Formula	Symmetry	Method	Heat of formation [eV atom⁻¹]
Cu2BeGeTe4	I-42m, #121	DFT (r2SCAN)	-0.19